HSE06 with spin–orbit coupling run on MgHg3Te4 in I-42m, valence-band holes finished: maximum power factor divided by relaxation time at 300 K = 5.5 ×10¹⁰ W/(m K² s), maximum power factor divided by relaxation time at 600 K = 15 ×10¹⁰ W/(m K² s), maximum power factor divided by relaxation time at 900 K = 29 ×10¹⁰ W/(m K² s)
r²SCAN with spin–orbit coupling run on Cd2GeSiP4 in I-4, electrons as charge carriers finished: maximum power factor divided by relaxation time at 300 K = 14 ×10¹⁰ W/(m K² s), maximum power factor divided by relaxation time at 600 K = 38 ×10¹⁰ W/(m K² s), maximum power factor divided by relaxation time at 900 K = 60 ×10¹⁰ W/(m K² s)
HSE06 with spin–orbit coupling run on Na3AgO2 in Ibam, electrons finished: maximum power factor divided by relaxation time at 300 K = 3.4 ×10¹⁰ W/(m K² s), maximum power factor divided by relaxation time at 600 K = 9.6 ×10¹⁰ W/(m K² s), maximum power factor divided by relaxation time at 900 K = 17 ×10¹⁰ W/(m K² s)
r²SCAN with spin–orbit coupling run on AgZnInTe3 in Cm, electrons (remark: The undoped crystal's own electrons and holes change the coefficient by 10 μV/K or more up to 10¹⁸ per cm³ at 900 K, and the second set's often at heavier doping and lower temperature too. Those values hang on the gap, and on giving electrons and holes the same relaxation time. r2SCAN usually makes a gap too narrow. HSE06 gives these bands a gap of 0.87 eV) finished: maximum power factor divided by relaxation time at 300 K = 4.0 ×10¹⁰ W/(m K² s), maximum power factor divided by relaxation time at 600 K = 14 ×10¹⁰ W/(m K² s), maximum power factor divided by relaxation time at 900 K = 28 ×10¹⁰ W/(m K² s)
r²SCAN with spin–orbit coupling run on Ba5Sb4 in Cmce, valence-band holes (remark: The undoped crystal's own electrons and holes change the coefficient by 10 μV/K or more up to 10¹⁹ per cm³ at 600 K and up to 10²⁰ at 900 K, and the second set's often at heavier doping and lower temperature too. Those values hang on the gap, and on giving electrons and holes the same relaxation time. r2SCAN usually makes a gap too narrow. HSE06 gives these bands a gap of 0.69 eV) finished: maximum power factor divided by relaxation time at 300 K = 4.8 ×10¹⁰ W/(m K² s), maximum power factor divided by relaxation time at 600 K = 9.2 ×10¹⁰ W/(m K² s), maximum power factor divided by relaxation time at 900 K = 10 ×10¹⁰ W/(m K² s)
r²SCAN with spin–orbit coupling run on Ag3PO4 in Pmn21, valence-band holes (remark: The undoped crystal's own electrons and holes change the coefficient by 10 μV/K or more up to 10¹⁹ per cm³ at 600 K and up to 10²⁰ at 900 K, and the second set's often at heavier doping and lower temperature too. Those values, of which some even have their sign reversed, hang on the gap, and on giving electrons and holes the same relaxation time. r2SCAN usually makes a gap too narrow. HSE06 gives these bands a gap of 1.85 eV) finished: maximum power factor divided by relaxation time at 300 K = 15 ×10¹⁰ W/(m K² s), maximum power factor divided by relaxation time at 600 K = 24 ×10¹⁰ W/(m K² s), maximum power factor divided by relaxation time at 900 K = 26 ×10¹⁰ W/(m K² s)
HSE06 with spin–orbit coupling run on HfSe2 in R-3m, valence-band holes finished: maximum power factor divided by relaxation time at 300 K = 5.1 ×10¹⁰ W/(m K² s), maximum power factor divided by relaxation time at 600 K = 16 ×10¹⁰ W/(m K² s), maximum power factor divided by relaxation time at 900 K = 29 ×10¹⁰ W/(m K² s)
r²SCAN with spin–orbit coupling run on Ca3AsBr3 in Pm-3m, valence-band holes finished: maximum power factor divided by relaxation time at 300 K = 5.1 ×10¹⁰ W/(m K² s), maximum power factor divided by relaxation time at 600 K = 17 ×10¹⁰ W/(m K² s), maximum power factor divided by relaxation time at 900 K = 34 ×10¹⁰ W/(m K² s)